Simulation summary

| crystal | space group | system | method | remark | result |
|---|---|---|---|---|---|
| CaBeTiPb2 | P4/nmm | - | SevenNet-0 (machine-learned potential) | - | VRH shear modulus G 12.61 GPa; E_Hill 35.24 GPa; elastic tensor component C11 63.76 GPa; elastic tensor component C12 54.40 GPa; elastic tensor component C13 47.86 GPa; elastic tensor component C33 94.30 GPa |
| rutile SnO2 | P42/mnm | (100) surface, 7.2 Å film | GGA-PBEsol | - | surface formation energy 1.28 J m⁻² |
| CoNiBr4 | C2/m | sheet, 1 layer | GGA-PBE | - | net magnetic moment μ 0.83 μB per atom |
| 15R-SiC | - | neutral C(i), 40 atoms/cell | GGA-PBE | doubtful: the moment doesn't fit the electron count, so bands are partly filled on this k-mesh | net μ_spin per cell 1 μB; max. atomic spin moment m_s 0.154 μB |
| PtCoO2 | R-3m | (11-20) surface, 8.4 Å film | PET-OMat-S (machine-learned potential) | - | surface formation energy 1.36 J m⁻² |
| Sn3Ge2SiN8 | C2/m | In substituting for Sn (6-fold site), 1 in 6 | GGA-PBEsol | doubtful | net μ_spin per cell 0.120 μB; max. atomic spin moment m_s 0.018 μB |
| (110) cubic Ba2ZnMoO6 surface | Fm-3m, no. 225 | 11.6-Å-thick slab | GGA-PBEsol | - | IP 5.18 eV |
| monoclinic Na3Ag2Cl5 | C2/m, no. 12 | - | GGA-PBE | - | effective mass of electrons 0.38 mₑ |
| monoclinic ordered Ta0.5Nb0.5Ru | P2/m, no. 10 | - | PET-OMat-S (machine-learned potential) | without LO-TO splitting | highest optical phonon frequency at Γ 230 cm^-1 |
| tetragonal Al2AsN | P4/mmm, no. 123 | - | vdW-DF-cx | doubtful: it includes the strain energy of another functional's geometry | formation energy referenced to the Fm-3m phases of AlN and AlAs 810.3 meV/atom |
| HfTiW4 | F-43m | neutral Ti vacancy, 24-atom cell | GGA-PBE | - | average DOS within approximately ±0.4 eV of the Fermi level 0.742 states/eV per atom |
| orthorhombic Ta3Nb2Si3C2 | Imm2, no. 44 | - | optB88-vdW | - | E_f -0.16 eV per atom |